| compound | symmetry | functional | remark | heat of formation [eV atom⁻¹] | lab value |
|---|---|---|---|---|---|
| trigonal NaCaLaCl$_{6}$ | P3 | SCAN | doubtful: it includes the strain energy of another functional's geometry | -2.64 | - |
| tetragonal Mg$_{3}$Cu$_{2}$In | P4/mmm | PBEsol | - | -0.08 | - |
| Co2ZrGe2 | I4/mmm | PBEsol | - | -0.57 | - |
| trigonal Ta$_{2}$Nb$_{4}$C$_{3}$N$_{3}$ | P3m1 | r²SCAN+SOC | - | -0.96 | - |
| Ba2AgCuP2 | P-6m2 | PET-OMat-S (machine-learned potential) | - | -0.72 | - |
| monoclinic WTiSiGe$_{3}$ | Cm | rev-vdW-DF2 | doubtful: it includes the strain energy of another functional's geometry | -0.19 | - |
| tetragonal Y$_{2}$ZnSb$_{4}$ | P-4m2 | HSE06 | - | -0.80 | - |
| tetragonal CaAlSi | P4/nmm | N12 | - | -0.36 | - |
| tetragonal LiGaSnS$_{4}$ | I-4 | vdW-DF-cx | doubtful: it includes the strain energy of another functional's geometry | -0.81 | - |
| cubic InS | F-43m | MS-B86bl | doubtful: it includes the strain energy of another functional's geometry | -0.13 | InS (Pnnm): formation enthalpy -33.6 kcal/mol (298 K, combustion calorimetry) |
| monoclinic MgPb$_{2}$SnTe$_{3}$S | Pm | PBEsol | - | -0.50 | - |
| rhombohedral BeZn$_{4}$S$_{3}$Te$_{2}$ | R3m | PET-OMat-S (machine-learned potential) | - | -0.57 | - |
| tetragonal Nb$_{2}$Te | P4/nmm | PET-OMAD-S (machine-learned potential) | doubtful: it includes the strain energy of another functional's geometry | -0.31 | - |
| tetragonal BeTe | P4$_{2}$/mnm | r²SCAN+D3(BJ)-ATM | - | -0.38 | - |
| rhombohedral CsK$_{2}$Cu$_{3}$As$_{2}$ | R-3m | PET-OMat-S (machine-learned potential) | - | -0.32 | - |
| monoclinic AgZnAlS$_{3}$ | Cm | r²SCAN+D4 | doubtful: it includes the strain energy of another functional's geometry | -0.95 | - |
| orthorhombic Sn$_{4}$SSe$_{2}$Te | Pmm2 | r2SCAN | - | -0.35 | - |
| tetragonal Pd$_{3}$Ga$_{2}$ | I4/mmm | LAK | doubtful: it includes the strain energy of another functional's geometry | -0.49 | - |
| ZrRuZn2 | P4/mmm | OFR2 | doubtful: it includes the strain energy of another functional's geometry | -0.25 | - |
| rhombohedral K$_{7}$TaO$_{6}$ | R3 | r²SCAN+D3(BJ) | doubtful: it includes the strain energy of another functional's geometry | -1.85 | - |
| tetragonal Hf$_{2}$InAl | I-4m2 | r2SCAN | - | -0.30 | - |
| AgZnAlSe3 | Cm | HSE06 | - | -0.78 | - |
| AlSe | Fm-3m | r²SCAN+D3(BJ) | - | -0.44 | - |
| InGa3Al2N6 | P3m1 | PET-OMat-S (machine-learned potential) | - | -0.68 | - |
| tetragonal Ta$_{5}$Pd$_{2}$ | I4/mmm | r2SCAN | - | -0.23 | - |
| tetragonal NaLaYAg | P4mm | HSE06 | doubtful: it includes the strain energy of another functional's geometry | 0.00 | - |
| hexagonal Al$_{2}$C | P6$_{3}$/mmc | LDA | doubtful: it includes the strain energy of another functional's geometry | -0.04 | - |
| orthorhombic VZn$_{3}$ | Cmcm | r2SCAN | - | 0.01 | - |
| rhombohedral Hf$_{2}$NbCN | R3m | optB86b-vdW | doubtful: it includes the strain energy of another functional's geometry | -1.13 | - |
| In2Al2P3As | P-4m2 | PBEsol | - | -0.36 | - |
| MgCdSe2 | I41/amd | PET-OMAD-S (machine-learned potential) | - | -0.85 | - |
| PbGe5Si2 | Pmm2 | LDA | doubtful: it includes the strain energy of another functional's geometry | 0.12 | - |